DFT results

At the r2SCAN level, Ti8Sb (301) in I4/mmm shows a γ_surf of 1.8 J m⁻².

According to r2SCAN, the (0001) surface of YZr4Ru5 in R-3m has a workfunction of 3.0 eV.

At the the study of a defect (r²SCAN, against HSE06's band edges) level, Li_{Hg} in AgHg2BS4 in Pmn2_1 shows a defect formation energy at mid-gap under the most favorable growth conditions of 0.11 eV and a formation energy of the defect on its preferred site (Fermi level at midgap, most favourable chemical potentials) of 0.11 eV.

According to r2SCAN, Rb2SeCl4 (101) in I4/mmm has an ionization potential of 5.4 eV.

At the the study of adsorption in HSE06 (starting from r²SCAN's structures) level, ThHf4N6 (130) in Cmcm shows an energy of adsorption of CO from the Heyd–Scuseria–Ernzerhof (HSE06) functional of -1.414 eV.

According to r2SCAN, hexagonal pentatitanium trisilicide has a formation energy of -0.8 eV per atom. When Ti5Si3 (P63/mcm) is measured, the formation enthalpy is -580.3 kJ/mol (298 K).

At the r2SCAN level, the (010) surface of Er2Co2Sn in Cmmm (remark: on the Er side of (010), next to Er) shows a dissociative adsorption barrier of gas-phase H2 (r2SCAN) of 0.021 eV.

According to r2SCAN, lithium pyrophosphate (Li4P2O7) in P-1 has a calculated band gap of 6.5 eV.